Simulation summary

crystal  symmetry  case  functional  remark  energy of substitution [eV]
Al5GaN6  No. 157  carbon at the nitrogen position (site 1 of 3), 1/18 substitution  TPSS  doubtful: it includes the strain energy of another functional's geometry  4.4